Task: estimate the r²SCAN molecular dynamics result for the recoil ejection of Cu from the surface of initially clean Cu(100) with 1.0 Cl atoms added per nm² (θ = 0° kick along the outward normal to Cu, 5.337 eV, anchored by 8 Cu-Cu and 1 Cu-Cl bonds, 1.67 Å below the highest atom, 1.01 nm² cell, 0 K, single trajectory).
Answer: Cu restoring force (t = 14.33 fs) 1.66 eV/Å, Cu restoring force (t = 26.5 fs) 2.18 eV/Å, Cu restoring force (t = 42.7 fs) 1.59 eV/Å, Cu restoring force (t = 60.83 fs) 1.52 eV/Å, Cu restoring force (t = 82.05 fs) 1.45 eV/Å and Cu restoring force (t = 107.79 fs) 1.07 eV/Å